We ran r2SCAN+rVV10 on a (101)-oriented RbBaPS$_4$ surface [Pnma] (Rb termination above 2 S, from the bulk band edges) and found that its electron affinity is 2.43 eV.
We ran r²SCAN on the neutral Zn vacancy in RbZn$_4$(BO$_3$)$_3$ [P2/c] (Wyckoff site 4g, x = 0.49, y = 0.15, z = 0.12, zinc-rich environment) and found that its defect formation energy is 6.11 eV.
We ran r2SCAN with HSE06 band edges on Cl_S in DyPS4 [I41/acd] (32g site at (0.09, 0.11, 0.0), under growth conditions most favorable to the defect) (remark: further charges may be stable) and found that its formation energy with Fermi level in mid gap is 1.16 eV.
We ran r2SCAN+U+rVV10 on the (111) surface of Cs3TiCl6 [C2/c] (ending in Cs over Cs and Cl) and found that its moment within spheres of topmost atoms (Ti) is 0.83 μB.
When interstitial O in CoNbO$_4$ [C2/m] (in equilibrium with the competing phases the host would decompose into) is calculated with r2SCAN with HSE06 band edges (remark: further charges may be stable), the formation energy with Fermi level at valence band top (charge 0) is 2.19 eV and the formation energy with Fermi level at valence band top (charge -2) is 6.78 eV.
When Mg on Sc's site next to Mg on Sc's site in cubic Sc2O3 [Ia-3] is calculated with HSE, the net spin moment (charge 0) is 0 μB and the net spin moment (charge -2) is 0 μB.
When the (110) surface of SrZn2 [Imma] (ending in Sr over Zn and, on the other side, ending in Zn over Zn) is calculated with r²SCAN, the mean surface energy is 0.86 J/m² and the mean tensile surface stress averaged over directions is 0.2 N/m.
We ran r2SCAN+rVV10 with HSE06 band edges on a Br-on-Se substitution in NaDySe$_2$ [R-3m] (remark: 4f levels left out) and found that its transition level above valence band (+1/0) is 2.58 eV and its transition level below conduction band (+1/0) is 0.04 eV.
When the H interstitial in tetragonal YOF is calculated with r2SCAN with HSE06 band edges, the transition level above valence band (+1/-1) is 3.53 eV and the transition level below conduction band (+1/-1) is 3.10 eV.
When a Mg-on-Ga substitution in Sr$_2$GaAlSe$_5$ [Cmc2$_1$] is calculated with r2SCAN+rVV10 with HSE06 band edges (remark: further charges may be stable), the transition level above valence band (0/-1) is 0.40 eV and the transition level below conduction band (0/-1) is 1.87 eV.
We ran r2SCAN with HSE06 band edges on C on O's site in delafossite AgRhO2 [R-3m] (remark: further charges may be stable) and found that its zero phonon line (hole capture at charge -1) is 1.52 eV, its relaxation energy (hole capture at charge -1) is 0.13 eV, its mean phonon energy (hole capture at charge -1) is 67 meV, its lower bound on the Huang Rhys factor (hole capture at charge -1) is 1.9, its classical barrier to nonradiative capture (hole capture at charge -1) is 3.71 eV and its emission peak if radiative (hole capture at charge -1) is 1.39 eV.
When the H interstitial in Ag$_2$BeGeS$_4$ [I-4] (Δμ at the growth limit of lowest defect ΔH$_f$) is calculated with r2SCAN with HSE06 band edges, the formation energy with Fermi level at valence band top (charge +1) is 0.28 eV and the formation energy with Fermi level at valence band top (charge -1) is 3.82 eV.
We ran HSE on a (100)-oriented MgAl$_2$S$_4$ surface [Pnma] (Mg termination above 2 S, from the bulk band edges) and found that its electron affinity is 3.26 eV.
We ran r²SCAN on AuSr2N [Cmcm] and found that its theoretical band gap with spin-orbit coupling is 0.00 eV.
We ran r2SCAN on a learned potential's paths on O migration by the vacancy mechanism in Sr3SmRhO6 [R-3c] (charge: -2, path: the easiest) and found that its migration barrier is 0.91 eV.
When a (10-1)-oriented CsCeF$_5$ surface [P2$_1$/c] (3 F termination above 2 F, F, CsCeF$_3$, Cs$_2$Ce$_2$F$_2$, CsCeF$_3$, F, 2 F and 2 F) is calculated with r²SCAN, the filled surface states above valence top is 0.34 eV, the empty surface states below conduction bottom is 0.28 eV and the tensile surface stress averaged over directions is 0.2 N/m.